| Compound | Case | Functional | Remark | O 1s binding energy shift relative to the average inside the defect-free amorphous HfO2 [eV] |
|---|---|---|---|---|
| amorphous HfO2 on amorphous Al2O3 | O atom (bonded to 1 Al at 1.83 Å and 2 Hf at 2.09 to 2.13 Å; 2.8 Å from the defect's centre; 1.7 Å into the amorphous HfO2 from the interface) at an O vacancy (charge 0; 3.1 Å into the amorphous HfO2 from the interface) in a stack | HSE06 ΔSCF | atoms' shifts narrowly missed their lab check; one small model of the interface | 0.56 |